transition-state theory on r2SCAN+rVV10 with RPBE's prefactor run on a single Co adatom at an A step (with a square microfacet) of Co(0001) (remark: this method missed its lab check on barriers; only a scale, as the barrier is under 3 kT) finished: terrace hopping rate per path at 25 °C = 2.6e+11 s⁻¹, terrace hopping rate per path at 100 °C = 4.1e+11 s⁻¹, terrace hopping rate per path at 250 °C = 6.8e+11 s⁻¹, terrace hopping rate per path at 400 °C = 9.1e+11 s⁻¹
transition-state theory on PBEsol run on single Ir adatom at an A-type step on Ir(111) with 50% Mn in the edge row, at every other site (remark: the same calculation in r2SCAN+rVV10 missed its lab check on barriers; the adatom is metastable, as it's lower once it enters or rearranges the surface; the added element's arrangement is assumed) finished: terrace hopping rate per path at 25 °C = 91000 s⁻¹, terrace hopping rate per path at 100 °C = 2.9e+06 s⁻¹, terrace hopping rate per path at 250 °C = 1.5e+08 s⁻¹, terrace hopping rate per path at 400 °C = 1.4e+09 s⁻¹